diffusion of the Ni self-interstitial along the Σ11 (113)[1-10] symmetric tilt grain boundary in fluorite NiSi2 by DFT-r2SCAN (remark: not checked against measurements; the defect's lowest form includes an antisite, and might come apart) → E$_{seg}$ relative to the same defect in bulk NiSi$_{2}$ (negative = bound) -1.65 eV
gaseous Zr(hmds)(C5H5)Cl2, from the crystal with space group P-1, 2 formula units per primitive cell, hypothetical packing copied from the Ti analogue by rev-vdW-DF2 → dipole moment 3.45 D, average Zr-Cl bond distance 2.388 Å, average Zr-N bond distance 2.052 Å, average Zr-C bond distance 2.538 Å
cyclo-CCCH$_{2}$CH$_{2}$CCHCH$_{2}$CH$_{2}$ adsorbed on Ir(211) by optB88-vdW//rev-vdW-DF2 (remark: the same calculation in rev-vdW-DF2 missed its lab check) → E$_{f}$ (vs. CH$_{4}$(g), H$_{2}$(g)) 5.69 eV
gas-phase protolysis WH2Cp2 + HI → WHCp2I + H2 by PBE0-D3(BJ)//ωB97X-D3(BJ) (remark: the same calculation in ωB97M-V missed its lab check on activation energies) → ΔH‡ (298 K, singlet path, vs. separated reactants) 78.1 kJ mol⁻¹
freestanding (100)-oriented tetragonal ZrO$_{2}$ (P42/nmc) thin film with a thickness of 8 cation layers, indexed on a 3.6 × 3.6 × 5.2 Å cell, with 1 × (O added as a peroxide) on each face per 37 Å² cell by one-shot HSE06 on r²SCAN+rVV10 orbitals and geometries (remark: not checked against measurements; it may have no barrier to the lower form; rough, as the bare film leaves this phase; only metastable) → energy of the peroxide-bearing film minus that of the bare film and the O$_{2}$ consumed, per added O 1.021 eV
subsurface interstitial H under the Rh(111) surface, the most weakly bound atom of an adsorbed layer of 14.2 H atoms/nm² (8 per cell), with the others left on the surface, most stable site up to 2.15 Å deep by rev-vdW-DF2 → H height above the topmost atoms of the clean surface -0.92 Å, nearest H–Rh separation 1.86 Å, nearest-neighbor H–H distance between this atom and the rest of the layer 3.33 Å, QTAIM charge of H -0.07 e
the gas-phase ion-pair formation e⁻ + AlMe2(OtBu) → AlMe(OtBu)⁺ + CH3⁻ + e⁻ by PBE0-D3(BJ)//ωB97X-D3(BJ) (remark: not checked against measurements) → 0 K thermochemical limit for the reaction 9.71 eV
reaction OH* → H* + O* on Si-terminated tetragonal MoSi2(112) precovered with 12.1 O per nm², 1.24 nm² cell by harmonic transition-state theory on RPBE//rev-vdW-DF2 (remark: the surface itself rearranges; the layer rearranges into a higher form than its reference, and a lower one may exist; the layer has a lower arrangement that the search missed; the barrier may be too high, as the path starts above the reactants' lowest state; may include a further rebuilding of the surface) → base-10 logarithm of the forward reaction rate constant in s⁻¹ at 200 °C -7.4, base-10 logarithm of the forward reaction rate constant in s⁻¹ at 300 °C -3.9, base-10 logarithm of the forward reaction rate constant in s⁻¹ at 400 °C -1.4, log₁₀(k_−1/s⁻¹), reverse step, per site with θ = 1 for each reacting adsorbate, T = 300 °C 2.6
amorphous Ga2O3, Ga atom (bonded to 6 O; to 5 O without the defect; 3.84 Å from the defect) at an O vacancy holding one H (charge -1; as H on metal; the missing O was bonded to 3 Ga; nearest metals Ga at 1.7 Å, Ga at 1.9 Å, Ga at 2.2 Å, Ga at 2.7 Å and Ga at 3.2 Å) by LAK on r²SCAN geometries (remark: such values missed their lab check; a learned potential made the glass; metals trap two of the electrons, and in HSE06 such forms are almost never as stable as charge +1) → NQCC C_Q for Ga-71 29.0 MHz
the reaction Al(N(CH3)2)(acac)* → Al(N(CH3)2)* + acac* on Al-terminated θ-CuAl2(001), acac: acetylacetonate by harmonic transition-state theory on rev-vdW-DF2 (remark: this method missed its lab check on barriers; the surface itself rearranges; DFT didn't follow the whole path) → log₁₀(k_−1/s⁻¹), reverse step, per site with θ = 1 for each reacting adsorbate, T = 300 °C 7.1
amorphous InGaZnO$_{4}$, O atom (of a hydroxyl; neighbours Zn at 2.00 Å (which has 4 O), Zn at 2.03 Å (4 O), Zn at 2.04 Å (4 O); H at 0.978 Å; 0.98 Å from the defect) at interstitial H (charge +1; as a hydroxyl; nearest metals Zn at 2.3 Å, Zn at 2.6 Å, Zn at 2.6 Å, Zn at 2.7 Å and Ga at 2.8 Å), 1 eV broadening, energy scale calibrated to ZnO's measured peak by r²SCAN with a full core hole (remark: such values missed their lab check; a learned potential made the glass) → X-ray absorption onset E$_{onset}$ at the O K edge (0.25 Mb criterion) 533.83 eV, center of mass of the O K-edge XAS spectrum between 528 and 548 eV 539.63 eV, energy of the 1st of 2 peaks in the oxygen K-edge X-ray absorption spectrum 538.1 eV, O K-edge XAS peak position (peak 2 of 2) 547.1 eV
amorphous In-Ga-Zn oxide (In:Ga:Zn = 10:1:1), nearest metal to an H on metal at an O vacancy holding one H (charge -1; with two electrons trapped on metals) by r²SCAN ΔSCF (remark: not checked against measurements; a learned potential made the glass; without the cell's charged background, about 0.2 eV higher per unit of positive charge; most sites may ionize in a larger cell; some sites include a lasting rearrangement of the glass; most sites are probably less stable than at charge +1) → ΔE$_{B}$(In 3d) relative to the In average in the defect-free film (mean of 7 sites where the atom is In) 0.14 eV, In 3d BE shift vs. the defect-free film's In mean (lowest of 7 In sites) -0.02 eV, E$_{b}$(In 3d, highest of 7 In sites) − E$_{b}$(In 3d, defect-free film mean) 0.37 eV
aqueous-phase water attack that cleaves the Si-O bond of a low-k carbon-doped oxide model (the Si(CH$_{3}$)$_{2}$(OH)-OSiH$_{3}$ cluster), 3 further explicit waters, in pure water, associative path by ωB97M-V/SMD//B3LYP-D4 (remark: this method missed its lab check; in ωB97M-V/SMD it lies below a neighboring minimum, so is no barrier from that side) → Gibbs free energy of the first transition state (Si-O bond formation and 2 H transfers) relative to the separated reactants at 25 °C 119.3 kJ mol⁻¹, G$_{rel}$ of the second TS (Si–O bond rupture with 2 H transfers, 25 °C, isolated reactants = 0) 127.9 kJ mol⁻¹
amorphous phase of In-Ga-Zn-O with 5:1:6 cation stoichiometry, In atom (bonded to 5 O; 2.72 Å from the defect) at an O vacancy (charge +2; the missing O was bonded to 2 In and 2 Zn; nearest metals Zn at 2.0 Å, Zn at 2.4 Å, In at 2.4 Å, In at 2.7 Å and Zn at 3.0 Å) by HSE06 on r²SCAN geometries (remark: such values missed their lab check, which had only other elements; a learned potential made the glass) → C_Q(¹¹⁵In) 348 MHz
N_i in an a-HfO$_{2}$ stack between TaN(001) electrodes with 4.8 O/nm² in excess, 1.6 Å from the electrode's outer plane at interface 1, 8.0×10¹³ per cm² by DFT-r2SCAN (remark: one site in one model; another form of the defect shifts it differently; only its sign was checked against measurements) → Δφ$_{bn}$ (positive if EWF rises) 0.07 eV
amorphous SiO2 with 4.1 OH per nm², reaction O-H* + Hf(OiPr)4 → O-Hf(OiPr)3* + iPrOH (Hf(OiPr)4 = tetraisopropoxohafnium) at a full inhibitor layer of (dimethylamino)trimethylsilane (bound by SiMe3(NMe2) + H* → SiC3H9* + C2H7N; 2.8 per nm²), less one molecule per cell,, 1.45 nm² cell, gas at 10 Pa by transition-state theory on HSE06-D3(BJ)//r²SCAN+rVV10 (remark: not checked against measurements; one patch of a glass that a learned potential made; the slab has a lower form; with estimated vibrations) → Arrhenius activation energy for product desorption into the gas phase at 250 °C 0.88 eV, log10 of the desorption rate constant of the gaseous product in s⁻¹ at 250 °C 9.2
an intermediate of the gas-phase ligand exchange CuCl + AlH(CH3)2 → CuH + Al(CH3)2Cl, singlet, with both the old and the new bonds by PW6B95-D3(BJ)//ωB97X-D3(BJ) (remark: not checked against measurements) → ΔH(298 K) relative to separated reactants -185.4 kJ mol⁻¹
bare Si(100) slab with p(2×2) dimer buckling, C atom (in CH3AlCl; bonded to 3 H and Al) of reacted AlMe2Cl (split into CH3AlCl (on Si) and CH3 (on Si)), coverage 0.85 per nm² by PBEsol ΔSCF on r²SCAN+rVV10 geometries (remark: its lab check passed, but had no case like this; other products may be lower) → carbon 1s ionisation energy referred to the adsorbate-free surface's vacuum level after calibration against a single measured line 287.92 eV
bare Ru(0001), tetrakis(dimethylamido)hafnium adsorbed on a full inhibitor layer of benzotriazole (bound by benzotriazole → C6H5N3*; 1.9 per nm²), less one molecule per cell,, 1.57 nm² cell by r²SCAN+rVV10 → shortest hafnium–ruthenium distance, from the molecule to the surface 3.11 Å, shortest nitrogen–ruthenium distance, from the molecule to the surface 2.19 Å, height of the precursor's Hf relative to the undisturbed layer's topmost non-H atom 0.6 Å, Bader net charge of the adsorbate 0.10 e
gaseous Ti(NMe2)4⁻, doublet, anion of: tetrakis(dimethylamido)titanium (TDMAT) by ωB97X-D3(BJ) → ZPE 8.787 eV
vacancy-compensated Sc-doped ZrO$_{2}$ in the antipolar Pbca structure, 6.25% Sc on cation sites, 1.56% V_O on O sites, clamped to the polar phase's (001) plane at -3% biaxial strain, in its own lowest orientation, one quasi-random Zr30Sc2O63 cell by HSE06 on r²SCAN+rVV10 geometries (remark: not checked against measurements) → calculated band gap (counting any defect levels) 5.00 eV
reaction MoCp(CO)2(NO)(g) + 1/4 CH3CH(CH3)OH(g) → Mo(s) + 1/4 CH3C(CH3)O(g) + 11/8 CH2CHCCH(g) + 3/2 CO2(g) + 1/2 N2(g) by r²SCAN+rVV10//rev-vdW-DF2 (remark: this method missed its lab check, putting depositions too far uphill) → ΔE$_{el}$ for the reaction 1.75 eV, reaction free energy at 200 °C with each gas at 1 bar -0.22 eV, reaction free energy at 300 °C with each gas at 1 bar -0.60 eV, reaction free energy at 400 °C with each gas at 1 bar -0.97 eV
orthorhombic Li$_{2}$PtH$_{2}$ (space group Immm), r2SCAN structure, axes a < b < c by r²SCAN + SOC + Boltzmann transport with a constant mean free path (remark: not checked against measurements) → orbital MR (B ⊥ I, Bλ = 100 T nm, three-axis average) 0.95 %, orbital MR (B ⊥ I, Bλ = 1000 T nm, three-axis average) 28 %, longitudinal orbital MR (three-axis average, field × mean free path = 100 T nm) 0.98 %, longitudinal orbital MR (three-axis average, field × mean free path = 1000 T nm) 26 %
bare RuAl(110), C atom (bonded to O and Co, and to 2 Ru and Al of the surface; one of 2 alike) of intact adsorbed Co(CO)3(NO), coverage 1.00 per nm² by r²SCAN ΔSCF on r²SCAN+rVV10 geometries (remark: not checked against measurements; at best metastable, as a reacted form is lower) → ΔBE(C 1s) vs. C bonded to O and Co in Co(CO)$_{3}$(NO)(g), bare-surface work function added -3.81 eV, initial-state part of the C 1s shift (relative to C bonded to O and Co in gaseous Co(CO)3(NO), after adding the adsorbate-free surface's work function) -0.28 eV, final-state (screening) part of the C 1s shift (relative to C bonded to O and Co in gaseous Co(CO)3(NO), after adding the adsorbate-free surface's work function) -3.53 eV
amorphous In-Zn oxide (In:Zn = 1:3), O atom (bonded to 1 In and 3 Zn; 3.28 Å from the defect) at interstitial H (charge +1; as a hydroxyl; nearest metals Zn at 2.4 Å, Zn at 2.4 Å, Zn at 2.5 Å, Zn at 2.9 Å and Zn at 2.9 Å) by LAK on r²SCAN geometries (remark: such values missed their lab check; a learned potential made the glass; the sign means little, as η is near 1) → ¹⁷O C_Q -2.95 MHz
gaseous BH2I, name: iodoborane by ωB97X-D3(BJ) → ω_1 (harmonic, 6 modes in ascending order) 619 cm⁻¹, ω_2 (harmonic, 6 modes in ascending order) 762 cm⁻¹, ω_3 (harmonic, 6 modes in ascending order) 946 cm⁻¹, ω_4 (harmonic, 6 modes in ascending order) 1189 cm⁻¹, ω_5 (harmonic, 6 modes in ascending order) 2639 cm⁻¹, ω_6 (harmonic, 6 modes in ascending order) 2762 cm⁻¹
wurtzite GaN, F–P defect pair (F$_{i}$–P$_{N}$), charge +1 by DFT-r2SCAN → mean Bader charge per atom for 2 Ga atoms lying 2.3 Å from the defect center 1.46 e, q$_{Bader}$(Ga) for one atom 2.5 Å from the defect center 1.67 e, q$_{Bader}$(Ga) for one atom 2.8 Å from the defect center 1.46 e, mean Bader charge per atom for 2 N atoms lying 2.9 Å from the defect center -1.58 e, mean Bader charge per atom for 2 N atoms lying 3.0 Å from the defect center -1.60 e, mean Bader charge per atom for 2 Ga atoms lying 3.2 Å from the defect center 1.64 e
Mg/Hf co-substituted wurtzite-type AlN with cation fractions x_Mg = 25% and x_Hf = 25% and the dopants fully segregated to every second cation plane normal to [0001], stress-free, Al24Mg12Hf12N48 cell, single domain by DFT-r2SCAN (remark: not checked against measurements) → e33 piezoelectric coefficient 1.96 C m⁻², e31 piezoelectric coefficient -0.52 C m⁻², e15 piezoelectric coefficient -0.33 C m⁻², substrate-clamped piezoelectric coefficient (e$_{31}$,f) -1.66 C m⁻²
tetragonal Al$_{3}$Zr (space group I4/mmm), Zr antisite on the Al site (Zr$_{Al}$), the 4d Al site, D023 structure by LAK + defect scattering theory (remark: not checked against measurements) → isotropic average of the dilute-limit defect resistivity per at.% 39.3 μΩ cm per at.%
HfO$_{2}$($\bar{1}$11) (monoclinic, hydroxylated, 2.3 terminal OH nm⁻² + 2.3 bridging OH nm⁻²), C atom (bonded to 2 H and 2 C; one of 2 alike) of intact adsorbed tricarbonyl(1,3-cyclohexadiene)ruthenium, coverage 0.76 per nm² by r²SCAN+rVV10 → shortest C–H bond length 1.09 Å, longest C–H bond 1.10 Å, shortest C-C bond distance 1.51 Å, maximum bond distance r$_{max}$(C–C) 1.54 Å, height z (z = 0 at the top heavy atom of the adsorbate-free surface) 5.1 Å
SiGe (F-43m) with N on 3.12% of the Si sites (7.3×10²⁰ cm⁻³), ordered alloy, periodic array of neutral dopants, at the undoped r2SCAN lattice, no spin-orbit coupling by LAK on r²SCAN geometries (remark: not checked against measurements) → ΔE$_{V}$ on doping (host-core aligned) -0.051 eV, unfolded spectral weight of the valence band maximum 94 %, percentage contribution of nitrogen to the valence band maximum (VBM) 1.8 %, conduction-band shift ΔE$_{c}$ relative to the undoped crystal, aligned at the host cores 0.023 eV, Bloch spectral weight of the CB edge 62 %, CBM weight on N 3.1 %
α-Al2O3 (space group R-3c), interstitial Au, net spin 0 μB at charge +3 and 1 μB at charge +2, in a metastable form at charge +2 by DD-r²SCAN (remark: the same atoms are lower as another defect; such values missed their lab check) → reorganisation energy λ for q = +3, starting at the q = +2 equilibrium geometry 1.30 eV, reorganisation energy λ for q = +2, starting at the q = +3 equilibrium geometry 2.75 eV